Q: What does DFT (PBE) give for Zr₄YLa₃O₁₄ [R3̄m] (remark: doubtful: the cell and its end members may not have kept one structure)?
A: The formation energy referenced to the Fd3̄m phases of La₂Zr₂O₇ and Y₂Zr₂O₇ is 1.950 meV/atom.